Simulation summary

Within PBE0-D3(BJ) on r2SCAN+rVV10 geometries, the reaction Si-N + HF → Si-F + H-N of one molecule with one Si-N bond in non-crystalline SiCN hydrogenated to 39 at.% H (cell formula Si36N22C28H54) (for one typical 1.72 Å bond joining the target Si (neighbors: 3 N, 1 C) to the leaving N (neighbors: 1 H, 2 Si, angles to this bond 118° and 128°)) (remark: barely checked against measurements; the glass is a bond-switching model; other bonds change too; probably about 0.2 eV too low, to judge by coupled cluster on molecules; the highest of 3 saddles; a higher saddle may lie on the way) is found to have a TS energy (relative to the isolated molecule and bare glass) of 0.78 eV and an activation barrier ΔE‡ referenced to the molecule's most stable precursor state at the bond of 1.08 eV.
an additional silver atom in the amorphous MoN matrix (optimized from starting points in the largest free-volume pockets, avg. over sites) was studied in PBEsol on r2SCAN geometries (remark: the same calculation in r2SCAN missed its lab check; a learned potential made the glass; other atoms move most in some hops; single hops understate the barrier to diffusion), where its activation energy of the lowest-barrier elementary jump equals 1.12 eV and its solution energy at the easiest hop's saddle against bulk Ag equals 3.01 eV.
Scandium on the silicon site in β-N4Si3 (minimum-energy configuration at every charge state) was studied in HSE06 (remark: not checked against measurements), where its ΔV_rel (q = -1, E_F = E_V) equals 12.0 Å3, its relaxation volume in charge state -1 with the Fermi level at the conduction band minimum equals 9.8 Å3, its strain derivative of the defect formation energy, dE_f/dε, for biaxial tension in the (001) plane, q = -1, E_F at the VBM equals -243 meV/%, its strain derivative of the defect formation energy for uniaxial stress along [100] (tensile strain positive), charge state -1, E_F at the VBM, minimum over defect orientations equals -121 meV/% and its maximum strain derivative of the defect formation energy over orientations, uniaxial tension along [100], charge state -1, Fermi level at the VBM equals -33 meV/%.
Phosphorus on the arsenic site in AlAs (uncharged defects, concentration 1×10^20 cm^-3) was studied in r2SCAN + T-matrix and Boltzmann transport (remark: this method missed its lab check), where its phonon heat conductivity at a temperature of 200 K equals 93.9 W/(m K), its phonon heat conductivity at a temperature of 400 K equals 48.6 W/(m K) and its phonon heat conductivity at a temperature of 600 K equals 32.0 W/(m K).
Within ωB97M-V without VV10//ωB97X-D3(BJ), gaseous Ta(NtBu)(NEt2) (name: (tert-butylimido)(diethylamido)tantalum) (remark: not checked against measurements) is found to have a rotationally averaged electronic polarisability in the static limit of 28.7 Å3.
Within RPBE//r2SCAN+rVV10, the reaction 1/2 Cl2(g) → Cl(surface) on Mo(110) + 14.3 Cl/nm² (adsorbed on the bare surface) (surface area of 0.84 nm² per cell) (remark: r2SCAN+rVV10 missed its lab check; a rebuilt layer, which a real surface needn't reach) is found to have an integral reaction energy at this coverage, averaged from zero coverage of -1.61 eV and a coverage-averaged reaction energy, 10.7 nm⁻² → this coverage of -0.64 eV.
Within LDA on r2SCAN+rVV10 geometries, a freestanding (001)-oriented rutile TiO2 (P42/mnm) film 5 cation layers thick (adsorbate-free) (remark: not checked against measurements; these methods wrongly put other TiO2 phases below rutile) is found to have an energy difference ΔE relative to the bulk tetragonal rutile (P42/mnm) phase of 1037.2 meV per cation.
the dissociation of adsorbed WO2Br2 into adsorbed WO2Br and Br on W(110) was studied in RPBE//rev-vdW-DF2 (remark: a bond is so stretched that an adsorbate may be little more than its pieces), where its E_a from the adsorbed reactant equals 0.32 eV.
H⁺ formation from HF⁺ by F loss in the gas phase was studied in ωB97M-V//ωB97X-D3(BJ) (remark: not checked against measurements), where its fragmentation energy at 0 K equals 3.33 eV.
Within r²SCAN, a boron–copper defect pair (B_Si–Cu_i) in Si (charge state 0, C_3v symmetry) (remark: further local modes may be missing) is found to have a smallest bond length r(B–Si) at the defect centre (64-site cell, one-point Brillouin-zone sampling) of 2.071 Å and a net μ_spin of 0 Bohr magnetons.
gaseous InH3(py) (name: trihydrido(pyridine)indium) was studied in ωB97M-V without VV10//ωB97X-D3(BJ) (remark: not checked against measurements), where its rotationally averaged electronic polarisability in the static limit equals 15.9 Å3.
Within B3LYP-D4/C-PCM with no outer waters, [FeCl(H2O)5]²⁺ dissolved in water (spin-5/2 octahedral complex) is found to have a Fe–Cl bond distance of 2.225 Å, a shortest Fe–OH2 bond length of 2.075 Å and a maximum Fe–O(water) bond length of 2.118 Å.
Within PBEsol ΔSCF on r2SCAN+rVV10 geometries, a C atom (in C2H6Ga; bonded to 3 H and Ga; one of 2 alike) of reacted GaMe3 (split into C2H6Ga (on Ge) and CH3 (on Si)) on hydrogen-passivated Si0.5Ge0.5(100)-2×1 surface (one H on each dimer atom) (adsorption density 0.82 nm⁻²) (remark: its lab check passed, but had no case like this; one random arrangement of the alloy; other products may be lower) is found to have a C 1s core-level binding energy (CLBE, from the surface's pre-adsorption vacuum level, aligned to one measured peak) of 288.70 eV.
A phosphorus–hydrogen defect pair (P_N–H_i) in GaN (charge 0, spin 1/2, about Cs symmetry, nucleus: Ga with 3 N at 1.93 Å and 1 P at 2.22 Å, 2.51 Å from the atom with the most spin, mean of 2 alike) was studied in HSE06 (remark: this charge is never the stable one), where its e²qQ/h for ⁶⁹Ga equals 4.77 MHz, its asymmetry parameter of the electric-field-gradient (EFG) tensor equals 0.37, its local spin population from Voronoi analysis equals 0.018 electrons, its s contribution to the site's PAW-sphere spin magnetisation equals 0.006 electrons and its net p-electron spin within the atom's projector augmented-wave sphere equals 0.011 electrons.
Within optB88-vdW//r2SCAN+rVV10, the reaction O-H* + HfCp(NMe2)3 → O-Hf(C5H5)(NMe2)2* + HNMe2 (HfCp(NMe2)3 = (cyclopentadienyl)tris(dimethylamido)hafnium) at a full inhibitor layer of 1,2,4-triazole (bound by triazole + OH* → C2H2N3* + H2O; 3.4 per nm²), less one molecule per cell, on amorphous SiO2 with 4.1 OH per 100 Å² of surface (A = 1.45 nm² per cell) (remark: not checked against measurements; one patch of a glass that a learned potential made; the slab has a lower form) is found to have a reaction energy with the products still adsorbed, referenced to the separated reactants of -2.04 eV and an overall reaction energy, separated reactants to separated products of -0.96 eV.
Al in place of one Cu atom 3.6 Å below the Cu(100) surface was studied in BEEF-vdW on rescaled rev-vdW-DF2 geometries (remark: the same calculation in rev-vdW-DF2 missed its lab check on pure metals), where its substitutional energy of Al at the Cu site (μ_Al and μ_Cu from the pure solids) equals -0.69 eV and its impurity segregation energy, E(this site) − E(same site type 5.4 Å deep) equals 0.00 eV.
An O atom (neighbours Ga at 1.82 Å (which has 3 O), In at 2.12 Å (5 O), In at 2.43 Å (6 O); 3.49 Å from the defect) at an O vacancy holding one H (charge 0; as H on metal; the missing O was bonded to 2 In, 1 Ga and 1 Zn; nearest metals Zn at 1.9 Å, Ga at 1.9 Å, In at 2.0 Å, In at 2.4 Å and Zn at 3.2 Å) in amorphous InGaZnO4 cooled from the melt at 3 K/ps was studied in LAK on r2SCAN geometries (remark: a learned potential made the glass; it may ionize in a larger cell; this form is never the stable one in HSE06), where its atomic s spin population ρ_s in the PAW sphere equals 0.005 electrons and its α minus β p-electron population in the atom's PAW sphere equals 0.083 electrons.
a neutral Na atom interacting with a neutral Mg atom in vacuum (ΔE = E_pair − ΣE_atom, lowest electronic state identified) was studied in scalar-relativistic PBE0 (remark: not checked against measurements), where its E_int at R = 0.35 Å equals 905.8 eV, its E_int at R = 0.4 Å equals 644.5 eV, its E_int at R = 0.45 Å equals 474.7 eV, its E_int at R = 0.5 Å equals 362.1 eV, its E_int at R = 0.6 Å equals 233.6 eV and its E_int at R = 0.7 Å equals 155.6 eV.
aqueous-phase scission of the scandium–oxygen bond in ScF2(H2O)-OSc(OH)2(H2O) (a molecular model for Sc2O3) by HF (3 added explicit waters, c(etchant) = 1 mol/L, via initial addition of the new group to the metal) was studied in r2SCAN-D4/SMD//B3LYP-D4 (remark: this method missed its lab check; includes the metal's uptake of water; the metal may hold too few waters; forms with a further bridge, which can be much lower, were left out), where its relative Gibbs energy of the pre-reactive complex (25 °C, separated reactants as zero) equals -78.4 kJ mol⁻¹, its ΔG of TS1 for Sc-F bond formation at 25 °C with respect to the separate reactants equals -61.9 kJ mol⁻¹, its G(intermediate) − G(separated reactants) at 25 °C (bond intact, new non-aqua ligand on the metal) equals -120.4 kJ mol⁻¹ and its ΔG_PC relative to isolated reactants (T = 25 °C) equals -76.6 kJ mol⁻¹.
Within HSE06, C on Cd's site in wurtzite CdS [P63mc] is found to have a (+1/+2) defect level above the top of the valence band of 1.07 eV, a (+1/+2) defect level below the bottom of the conduction band of 1.16 eV, a (0/+1) defect level above the top of the valence band of 2.22 eV and a (0/+1) defect level below the bottom of the conduction band of 0.01 eV.
the transition state for diffusion of C into the Si-terminated CoSi2(111) surface (2.0 C atoms/nm², between its most stable site up to 2.58 Å deep and that 2.58 to 5.16 Å deep) was studied in rev-vdW-DF2 (remark: the saddle leads to a state with a displaced host atom), where its greatest distance moved by a host atom equals 0.59 Å and its elastic strain energy stored in the host lattice equals 2.12 eV.
Si3Ge (P-4m2) doped with boron to 1.9×10²⁰ cm⁻³ (1.56% of the germanium sites) (ordered alloy supercell, periodic charge-neutral doping, pristine r2SCAN lattice constants, SOC not included) was studied in TASK on r2SCAN geometries (remark: not checked against measurements), where its Fermi-surface band velocity as a fraction of the undoped band's, corrected for folding by the dopant superlattice equals 0.99, its spectral weight of the unfolded band at the Fermi surface equals 98 %, its relative B weight in the band's Fermi-surface states equals 0.8 % and its projected weight of the undoped band on the atom to be replaced, at the Fermi surface equals 0.6 %.
Within LAK on r2SCAN geometries, a Zn atom (bonded to 4 O; 3.99 Å from the defect) at interstitial H (charge +1; as a hydroxyl; nearest metals Zn at 2.4 Å, Zn at 2.4 Å, Zn at 2.4 Å, Zn at 2.5 Å and Zn at 2.5 Å) in amorphous In-Zn oxide (In:Zn = 1:5) (remark: such values missed their lab check; a learned potential made the glass) is found to have a nuclear quadrupole coupling constant C_Q of ⁶⁷Zn of -16.5 MHz.
antipolar orthorhombic Pbca HfO2 (epitaxial constraint: polar phase (111), biaxial strain 0%, orientation chosen by lowest energy for this phase) was studied in r²SCAN (remark: not checked against measurements), where its min(a_pc, b_pc, c_pc) equals 5.015 Å, its middle pseudocubic lattice parameter equals 5.062 Å and its length of the longest pseudocubic cell edge equals 5.236 Å.